Calculated properties

r2SCAN run on Ta5Ti3C8 in C222, orthorhombic, W on the Ti site (site 2 of 2), 1/6 substitution finished: lattice constant a = 6.245 Å, lattice constant b = 8.833 Å, lattice constant c = 6.246 Å, mean distance from the doped site to its 6 nearest neighbours = 2.201 Å, change in volume per atom = 0.035 %
r2SCAN run on MgCdSSe in P4/mmm, tetragonal finished: lattice constant a = 3.880 Å, lattice constant c = 5.475 Å, density = 4.991 g/cm³, mean distance to the nearest neighbour = 2.737 Å, mean distance from Se to its 6 nearest neighbours = 2.742 Å
r2SCAN run on W2As3 in C2/m, monoclinic, Li on the W site (6-fold site), 1/12 substitution finished: lattice constant a = 13.33 Å, lattice constant b = 3.341 Å, lattice constant c = 9.656 Å, mean distance from the doped site to its 6 nearest neighbours = 2.593 Å, change in volume per atom = 0.484 %
r2SCAN run on Mg6ZnAl in C2/m, Sn substituting for Zn, 1 in 4 finished: lattice constant a = 6.136 Å, lattice constant b = 6.160 Å, lattice constant c = 9.245 Å, mean distance from the doped site to its 12 nearest neighbours = 3.062 Å, change in volume per atom = 1.936 %